DFT results

amorphous InGaZnO4, O atom (bonded to 1 In and 2 Zn; 2.97 Å from the defect) at an O vacancy holding two H (charge +2; as one H on metal and a hydroxyl; the missing O was bonded to 2 In and 1 Ga; nearest metals Ga at 1.8 Å, In at 2.1 Å, In at 3.0 Å, Ga at 3.7 Å and Ga at 3.7 Å); DFT-r2SCAN (remark: not checked against measurements; a learned potential made the glass; without the cell's charged background, about 0.2 eV higher per unit of positive charge; with the core hole its sign may differ); initial-state O 1s core-level binding energy shift relative to the O average in the defect-free film: -0.56 eV; ΔE_B(O 1s, initial state) with respect to the same site in the defect-free cell: 0.18 eV